DFT results

In4Sn3 in R-3m, 119Sn nuclear gamma resonance (NGR) spectrum by DFT-r2SCAN -> average isomer shift relative to CaSnO3 or SnO2 2.35 mm/s